Computed values

Crystal	Space group	Method	Independent-particle electronic dielectric constant	Spread in the absorption edge across light polarizations [eV]	Calculated absorption onset relative to the band gap [eV]
Mg2NbN3	C2/m	an independent-particle absorption spectrum (r2SCAN, shifted to HSE06's gap)	7.99	0.29	1.00